Calculated properties

According to r2SCAN+rVV10, Ca₃PI₃ [P2₁/m] has an EFG V_zz (P) of 0.53 ×10²¹ V/m² and a η_Q(P) of 0.23.